[DFT-PBEsol] orthorhombic Pd3Ni3V2 (Fmmm): bulk modulus B0 = 219 GPa
[PET-OMAD-S (machine-learned potential)] orthorhombic BaSBr (Immm): bulk modulus B0 = 24 GPa